First-principles data

Calculations on H(i) in orthorhombic HfO2 (hafnium(IV) oxide) (#29) (charge -1, C1 symmetry, local vibrational mode: the 2nd highest of 3) with r2SCAN meta-GGA yield a harmonic vibrational frequency of 1337 cm⁻¹, a harmonic frequency calculated in the 96-atom host supercell with one k-point of 1359 cm⁻¹ and a harmonic wavenumber with deuterium substituted for the hydrogen atom of the defect of 967 cm⁻¹.

With HSE06 hybrid DFT, we obtain for Cu(Si) in α-quartz silicon(IV) oxide (charge -1, spin 1, about C2 symmetry, nucleus: O with 2 Si at 1.60 to 1.62 Å, 4.33 Å from the atom with the most spin, mean of 2 alike) a smallest-magnitude principal value of the ¹⁷O hyperfine tensor of -2.36 MHz, a ¹⁷O A-tensor eigenvalue of intermediate magnitude of -2.47 MHz, a ¹⁷O HFC principal value Aii (greatest in magnitude) of -4.62 MHz and an A_iso^core(¹⁷O) of 0.48 MHz.

With r2SCAN meta-GGA, we obtain for polar orthorhombic (Pca21) ZrO2 with Ga on 3.12% of the cation sites, Sc on 3.12% of the cation sites and compensating vacancies on 1.56% of the O sites (stress-free, one quasi-random Zr30GaScO63 cell) (remark: not checked against measurements) a Hill-averaged bulk modulus of 198 GPa and a shear modulus (Voigt–Reuss–Hill average) of 95 GPa.

Calculations on aniline adsorbed on β-Si3N4(0001) with 6.0 F and 6.0 NH per nm² (coverage 0.67 per nm², intact) with r2SCAN+rVV10 (remark: not checked against measurements) yield an adsorption energy E_ads (negative = exothermic) of -0.66 eV.

Calculations on CH2CNH* → CH2CN* + H* on the Al-terminated RuAl(100) surface with r2SCAN+rVV10//rev-vdW-DF2 (remark: the same calculation in rev-vdW-DF2 missed its lab check) yield an Ea from the adsorbed reactant of 1.78 eV and an energy of the activated complex relative to the reactant in the gas phase of -0.65 eV.

Calculations on a Ga atom (with a share of the trapped electrons; neighbours O at 1.81, 1.84, 1.84 and 1.93 Å; nearest metal In at 3.00 Å; 2.29 Å from the defect) at an O vacancy (charge 0; the missing O was bonded to 1 In, 1 Ga and 2 Zn; nearest metals In at 1.6 Å, Zn at 1.8 Å, Ga at 2.3 Å, Zn at 2.8 Å and Ga at 3.4 Å) in InGaZnO4 quenched into the amorphous state at 270 K ps⁻¹ with r2SCAN meta-GGA (remark: such values missed their lab check; a learned potential made the glass) yield a ⁷¹Ga quadrupole coupling C_Q (eQV_zz/h) of 20.6 MHz and an asymmetry ηQ of the quadrupole coupling tensor of 0.21.

Calculations on a free-standing (011) film of 8 cation layers cut from polar orthorhombic (Pca21) ZrO2 (polar axis c, with 3 H2O taken up on each face per 38 Å² cell) with LDA on r2SCAN+rVV10 geometries (remark: not checked against measurements) yield a polymorph energy of the bulk from which the slab was cut, measured from the monoclinic (P21/c) bulk of 40.1 meV per cation.

With RPBE//r2SCAN+rVV10, we obtain for the ligand transfer F* + NbCl5 → Cl* + NbFCl4, which hands Cl to a top Al atom (originally bonded to 3 O and 3 F) on fluorinated α-Al2O3(0001), with 15.3 F per nm² (1.37 nm² cell) (remark: not checked against measurements; a surface atom is also pulled from its site; the product has a lower form) an energy of reaction between the separated reactants and the separated products of 1.70 eV.

Calculations on gaseous SiHI2 (name: diiodosilyl radical) with PBE0-D3(BJ)//ωB97X-D3(BJ) yield an adiabatic ionisation potential (AIP) of 7.45 eV.

Calculations on Al at the Σ3 (112)[1-10] symmetric tilt grain boundary in fcc Ir (one solute atom per 0.72 nm²) with RPBE (remark: only its sign in r2SCAN was checked against measurements) yield a Rice-Wang change in work of separation per solute atom, solute left in its as-cleaved position (negative if embrittling) of -0.35 eV.

Calculations on free-standing monolayer h-BN with a Stone-Wales defect and one adsorbed Na atom (at the transition state for passing through) with r2SCAN+rVV10 (remark: the atom heals the defect) yield an out-of-plane position relative to the sheet center plane of -0.02 Å, a net Bader charge of Na of 0.83 e, a Hirshfeld-partitioned spin magnetization on Na of 0.04 μ_B, a net spin moment of 1 μ_B, a shortest Na–N distance d_min of 1.95 Å and a shortest Na–B distance d_min of 2.05 Å.

Calculations on *CH3C(CH)OH → *CH2C(CH)OH + *H over Rh(111) with optB88-vdW//rev-vdW-DF2 (remark: the same calculation in rev-vdW-DF2 missed its lab check) yield an Ea from the adsorbed reactant of 0.64 eV.